{"compound": "beta-trisilicon tetranitride", "system": "initial structure: P63", "method": "GGA-PBEsol", "energy relative to the P63/m phase [meV/atom]": 0.00}
{"compound": "TaTiSi₂", "space_group": "No. 71", "system": "biaxially strained by +3% in the (010) plane", "method": "MS2", "calculated band-gap energy [eV]": 0.00}
{"compound": "Ti₂HfBa₃O₉", "space_group": "No. 123", "method": "SCAN", "remark": "doubtful", "harmonic average of the effective mass of holes over crystal directions [m_0]": 1.186}
{"compound": "AlB₃N₄", "space_group": "No. 44", "system": "at 2 GPa", "method": "r2SCAN+D3(BJ)", "remark": "doubtful", "harmonic average of the effective mass of holes over crystal directions [m_0]": 1.135}
{"compound": "HfZrSiGeO8", "space_group": "I-4m2", "method": "PET-OMat-S (machine-learned potential)", "volume per atom [Å^3/atom]": 11.5}
{"compound": "CuPt-ordered GaAlAs2", "space_group": "R3m", "system": "-0.75% uniaxial strain along [0001]", "method": "GGA-PBE", "electron band mass [m_0]": 0.05}
{"compound": "Hf₂LaNaO₆", "space_group": "No. 225", "method": "LDA", "E_f [eV per atom]": -3.45}
{"compound": "IrMoGe₂", "space_group": "No. 4", "method": "r²SCAN", "volume per atom [Å^3/atom]": 15.2}